First-principles data

| Crystal | Symmetry | System | Functional | Remark | Result |
|---|---|---|---|---|---|
| stannite Ag2ZnSnS4 | - | Pb_Sn, 1/4 substitution | mTASK | doubtful | calculated widest DOS gap near the Fermi level EF 0.762 eV |
| CaY2ZrO6 | R3 | Cd substituting for Y (site 2 of 2), 1 in 8 | HSE06 | - | calculated widest DOS gap near the Fermi level EF 5.258 eV; calculated HOMO-LUMO energy gap ΔEHL 0.000 eV; total spin magnetic moment of the cell 1 μ_B; largest atomic spin magnetic moment 0.243 μ_B |